Calculated properties

Formula  Symmetry  Case  Theory  Result
CaLa2SnO6  R-3  Sb substituting for Sn, 1 in 4  PBE  lattice constant a 6.027 Å; lattice constant c 14.46 Å; mean distance from the doped site to its 6 nearest neighbours 2.148 Å; change in volume per atom 1.103 %
Si3Ge2Sn  P3m1  neutral germanium monovacancy (site 1 of 2), cell size N_atoms = 24  PBE  calculated gap between filled and empty levels 0.000 eV